Computed values

formula, space group, functional, result
La4YSc3O12, P-1, PBEsol, average distance d_avg from Y to the 6 nearest atoms 2.214 Å
La1 Lu3 N6 Y2, No. 12, r2SCAN, average distance d_avg from Y to the 6 nearest atoms 2.450 Å; average distance d_avg from Lu to the 6 nearest atoms 2.420 Å
P1 Sb5 Y6, No. 12, r2SCAN, average distance d_avg from Y to the 6 nearest atoms 3.065 Å
S2 Se3 Si1 Y6, No. 12, r2SCAN, average distance d_avg from Y to the 6 nearest atoms 2.858 Å
La1 Lu4 N6 Y1, No. 5, r2SCAN, average distance d_avg from Y to the 6 nearest atoms 2.440 Å; average distance d_avg from Lu to the 6 nearest atoms 2.412 Å
Bi4 In1 O12 Y3, No. 1, r2SCAN, average distance d_avg from Y to the 6 nearest atoms 2.280 Å
Co4 Mg6 Sc1 Y3, No. 8, r2SCAN, average distance d_avg from Y to the 6 nearest atoms 2.838 Å; average distance d_avg from Sc to the 6 nearest atoms 2.761 Å
YLuHf4C3N3, P2/m, r2SCAN, average distance d_avg from Y to the 6 nearest atoms 2.431 Å; average distance d_avg from Lu to the 6 nearest atoms 2.422 Å
YSc2Al2N5, C2/m, r2SCAN, average distance d_avg from Y to the 6 nearest atoms 2.316 Å
LaY3Sb3Bi, Immm, r2SCAN, average distance d_avg from Y to the 6 nearest atoms 3.160 Å
S6 Y5, No. 12, r2SCAN, average distance d_avg from Y to the 6 nearest atoms 2.755 Å